Calculated properties

Compound, Case, Functional, Remark, "Energy relative to the stoichiometric interface (N2 reference at 0 K, uncorrected) [eV per N added]"
(0001)-oriented wurtzite AlN between short-circuited titanium-terminated TiN(111) electrodes, "8 cation planes thick, rock-salt TiN strained to fit the film, abrupt single-domain model, with 1/3 N added for each outermost cation at its top interface, polarized away from the top interface", PBEsol on r2SCAN+rVV10 geometries, not checked against measurements; includes any change in the interface's reconstruction, 0.75